Q: What does PBEsol on r2SCAN+rVV10 geometries give for an unsupported (001) nanosheet comprising 6 cationic layers of m-HfO2 (P21/c) (2×1 cell, bare, doped with 2 Y for Hf and 1 O vacancy per 53 Å² cell, dopants in the second cation layer) (remark: the same calculation in r2SCAN+rVV10 missed its lab check; includes a move of the O vacancy to the surface; the doped film is only metastable with the dopants in the middle)?
A: The yttrium segregation energy with respect to the slab center (negative values favor segregation) is -0.464 eV per Y.

Task: estimate the LDA on r2SCAN+rVV10 geometries result for a slab model of the orthorhombic Pca21 Hf0.5Zr0.5O2 (100) surface (free-standing, 6 cation layers) (polar axis c, Hf and Zr in alternate planes, 1×2 cell, bare, doped with 2 Y for Hf and 1 O vacancy per 51 Å² cell, dopants in the outermost cation layer at the face with the lower vacuum level before doping) (remark: the same calculation in r2SCAN+rVV10 missed its lab check; the doped film is only metastable; the doped film is only metastable with the dopants in the middle).
Answer: yttrium segregation energy with respect to the slab center (negative values favor segregation) -0.527 eV per Y

Q: What does one-shot HSE06 on r2SCAN+rVV10 orbitals and geometries give for a free-standing (101) film of 6 cation layers cut from tetragonal (P42/nmc) ZrO2 (indexed on a 3.6 × 3.6 × 5.2 Å cell, 1×2 cell, bare, doped with 2 Y for Zr and 1 O vacancy per 91 Å² cell, dopants in the second cation layer) (remark: the same calculation in r2SCAN+rVV10 missed its lab check)?
A: The yttrium segregation energy with respect to the slab center (negative values favor segregation) is -0.579 eV per Y.

Q: What does r2SCAN on r2SCAN+rVV10 geometries give for a free-standing (10-10) film of 8 cation layers cut from α (corundum, R-3c) Al2O3 (indexed on a 4.8 × 4.8 × 13.0 Å cell, 2×1 cell, bare, doped with 1 Y for Al per 123 Å² cell, dopants in the outermost cation layer) (remark: the same calculation in r2SCAN+rVV10 missed its lab check)?
A: The yttrium segregation energy with respect to the slab center (negative values favor segregation) is -2.116 eV per Y.